| crystal | symmetry | case | functional | remark | result |
|---|---|---|---|---|---|
| NbSiSe | P4/nmm | - | r²SCAN | - | net moment 0.00 μB/atom |
| RuO(OH) | Pmn2$_{1}$ | - | r²SCAN | - | lead of the lowest order, collinear or not, over parallel spins 0.0 meV per magnetic atom |
| SnGeS2 | P21/m | (100) surface | r2SCAN+rVV10 | - | ionization energy 4.81 eV |
| Cu$_{7}$Ag | Fm$\bar{3}$m | - | Meep, on r2SCAN | - | wire-grid extinction ratio at 193 nm 8.8 dB; wire-grid transmittance at 193 nm 22 % |
| Sn$_{2}$O(PO$_{4}$)$_{2}$ | Pnma | - | r²SCAN | - | shear modulus 39 GPa; Young's modulus 102 GPa |
| Tl$_{2}$CuCdScTe$_{4}$ | P3m1 | temperature: 600, bands: hse06, carriers: holes, doping: 19 | strained cells' stresses (r2SCAN) | - | longitudinal modulus, as AMSET was given it 58 GPa |
| Cu$_{3}$Au$_{3}$Nb$_{2}$Se$_{8}$ | P222 | - | HSE | - | calculated least direct gap 1.90 eV |
| Li5Ge4 | Amm2 | - | GGA-PBEsol | - | net moment 0.00 μB/atom |
| Zn$_{10}$Ni$_{3}$O$_{16}$ | C2/m | (310) surface, NM calculation | r2SCAN+U | may be polar | surface energy 1.12 J/m2 |
| TaVMoSi$_{6}$ | P2 | - | r²SCAN | - | energy of formation -0.43 eV/atom |
| rhombohedral LaOF | R$\bar{3}$m | - | r2SCAN, quasi-harmonic to first order | - | thermal expansion along c at 300 K by r2SCAN 15.0 10⁻⁶/K |
| SrLa$_{2}$C$_{6}$ | P2$_{1}$/c | temperature: 300 | r²SCAN | - | lattice thermal conductivity in its best direction at 300 K by the Boltzmann equation in r2SCAN 3.67 W/(m K); mean lattice thermal conductivity with one isotope of each element at 300 K by the Boltzmann equation in r2SCAN 3.21 W/(m K); share of the heat-carrying phonons' scattering that is by four-phonon collisions at 300 K by the Boltzmann equation in r2SCAN 17.2 %; free path beyond which half of the heat is carried at 300 K by the Boltzmann equation in r2SCAN 27.2 nm; lattice thermal conductivity along a at 300 K by the Boltzmann equation in r2SCAN 3.66 W/(m K); lattice thermal conductivity along b at 300 K by the Boltzmann equation in r2SCAN 2.50 W/(m K) |